α-Co₂Si(100) on a monoclinic Y₂SiO₅(201̄) substrate by r²SCAN+rVV10 (remark: this method failed a lab check: work of separation) => work of separation 1.67 J/m²
amorphous Ho₀.₅Sr₀.₅O₁.₀₇N₀.₁₂ deposited on GaN by r²SCAN with hybrid band edges (remark: a learned potential made the glass; 4f levels left out) => hole barrier -0.625 eV
PtSTe on PdS2 by HSE06 with r²SCAN's spin-orbit shift => calculated lower sheet's gap 2.214 eV, calculated upper sheet's gap 1.230 eV
ScPt deposited on GaN(101̄0) by r²SCAN with HSE06 band edges (remark: this method failed its lab check) => electron barrier 1.08 eV, hole barrier 2.07 eV
RuAl(110) on top of La₂SiO₅(100) (X1 oxyorthosilicate structure) by r²SCAN+rVV10 with HSE06 band edges => electron barrier 2.83 eV
amorphous Y0.8Zr0.2O1.6 on GaN by r²SCAN with hybrid band edges (remark: a learned potential made the glass; this method failed a lab check: barrier for electrons) => electron barrier 1.123 eV
CsCl-type TbMg(110) on a monoclinic Y₂SiO₅(201̄) substrate by r²SCAN+rVV10 => shortest distance across 2.23 Å, interface dipole 1.48 eV
CuZn(110) on top of Si-terminated Mo₃Si(110) (A15 structure) by r²SCAN+rVV10 => work of separation 2.67 J/m², work of adhesion (at most twice the metal's surface energy) 2.67 J/m², contact angle 49 degrees, spacing 1.84 Å
P4/mmm NbIr(110) on P63/mmc Li3P(10-10) by r²SCAN+rVV10 with HSE06 band edges (remark: this method failed a lab check: a barrier's change between two metals on one substrate) => electron barrier -0.25 eV, hole barrier 1.53 eV
ZrNi₃ deposited on 6H-SiC(0001̄) by r²SCAN with HSE06 band edges (remark: this method failed its lab check) => electron barrier 1.63 eV, hole barrier 1.28 eV
crystalline Ir3Hf on amorphous Al2O3 with 2 O/nm² between them by DFT-r2SCAN (remark: a learned potential made the glass) => work function of the parted electrode 4.622 eV, unrelaxed work of separation 3.195 J/m²
M-GdNbO₄(221̄)/triclinic Bi₄O₇(010) interface by r²SCAN+rVV10 with HSE06 band edges (remark: 4f levels left out) => valence offset (film less substrate) -1.35 eV, conduction offset (film less substrate) 1.75 eV
Au₃Cu deposited on GaSb(100) by DFT-r2SCAN => interface energy 0.44 J/m²
I4/mmm Ca4P2O(101) on Pnma SrZrO3(010) by r²SCAN+rVV10 => work of separation 1.68 J/m², shortest distance across 2.34 Å, interface dipole -0.08 eV
amorphous Hf0.6Sc0.4O1.31N0.33 on 4H-SiC by r²SCAN with hybrid band edges (remark: a learned potential made the glass) => hole barrier 1.302 eV
PbSnO₃/Pb₀.₅Sr₀.₅HfO₃ heterojunction, strained to PbSnO₃ (001) by a dielectric-dependent hybrid with spin–orbit coupling => hole barrier from the first layer into the second -0.257 eV, calculated first layer's gap 3.003 eV, calculated second layer's gap 4.212 eV
Ta3Sb on In2AsP(001) by DFT-r2SCAN => interface energy 0.37 J/m²
I4/mmm Pt2Si(101) on Pna21 BeSiN2(010) by r²SCAN+rVV10 with HSE06 band edges (remark: this method failed a lab check: a barrier's change between two metals on one substrate) => electron barrier 3.94 eV, hole barrier 2.56 eV
amorphous Y0.8Nb0.2O1.7 on GaN by r²SCAN with hybrid band edges (remark: a learned potential made the glass) => hole barrier 1.148 eV
Ti₃SiC₂ deposited on GaAs(100) by DFT-r2SCAN => interface energy -0.63 J/m²
MgS/ZnSe heterojunction, strained to ZnSe (110) by HSE06 with spin–orbit coupling => electron barrier from the first layer into the second -0.594 eV, hole barrier from the first layer into the second -1.621 eV, calculated first layer's gap 4.539 eV, calculated second layer's gap 2.323 eV
monoclinic Sr₂Ru₃O₁₀(110) on an orthorhombic Pd₃S(110) substrate by r²SCAN+rVV10 => work of separation 1.63 J/m², shortest distance across 2.00 Å, contact potential 0.26 eV
hexagonal NbSi₂(0001) on a hexagonal K₃Sb(101̄0) substrate by r²SCAN+rVV10 => shortest distance across 2.75 Å, interface dipole 2.31 eV
cubic SrS(100)/wolframite-type ZnWO₄(010) interface by r²SCAN+rVV10 with HSE06 band edges => valence offset (film less substrate) 2.05 eV, conduction offset (film less substrate) 1.12 eV
cubic SiC₂N₄(110)/orthorhombic BaCu₂S₂(100) interface by r²SCAN+rVV10 with HSE06 band edges => valence offset (film less substrate) -2.00 eV, conduction offset (film less substrate) 1.53 eV
largely disordered Zr₃Ir gate on amorphous ZrO₂, interfacial oxygen 4.5 nm⁻² by DFT-r2SCAN (remark: a learned potential made the glass) => work function of the parted electrode 3.628 eV
Pb(111) on top of Zr-terminated CaZrO₃(010) (orthorhombic perovskite structure) by r²SCAN+rVV10 => spacing 2.64 Å
amorphous Al0.7Si0.3O1.2N0.3 on monolayer WSe2 by dielectric-dependent PBE0 (remark: a learned potential made the glass; this method failed its lab check) => calculated insulator gap 6.467 eV
F interstitial at the interface between Ge and the Si(110) substrate, 1.59·10¹⁴ at./cm² by DFT-r2SCAN => energy relative to the main interface site (as an interstitial, in the interior of Si) -0.03 eV, energy relative to the main interface site (as an interstitial, in the interface) 0.00 eV, energy relative to the main interface site (as an interstitial, in the interior of Ge) -0.05 eV
Sc₅Si₃ deposited on Si(111), with Ge segregation by DFT-r2SCAN => interface energy 0.57 J/m²
B3 BeTe(110)/tetragonal Bi₂O₂Te(103) interface by r²SCAN+rVV10 with HSE06 band edges => valence offset (film less substrate) 0.13 eV
cubic SrF₂(110) on a face-centered cubic Al(110) substrate by r²SCAN+rVV10 (remark: this method missed its lab check) => static permittivity of the film along the normal 6.42